DFT results

Formula; Space group; System; Theory; Remark; Result
Ag4Cu; I4/mmm; -; PBEsol; -; near-Fermi-level density of states (DOS, window half-width ≈ 0.4 eV) 0.254 states/eV per atom
W5As4; -; thin film exposing the (110) face, about 14 Å thick, with Bi for the outermost As; HSE06; -; calculated bandgap 0.00 eV
Sn3AsTe2; C2/m; -; PBEsol; doubtful: it relaxed to a cell whose proportions differ from the given one's by over 8%; formation enthalpy -0.19 eV per atom
Ge3Si; C2; -; r2SCAN; -; "a-axis lattice constant 8.328 angstrom; cell parameter along the b axis 8.291 angstrom; c-axis lattice parameter 7.020 angstrom"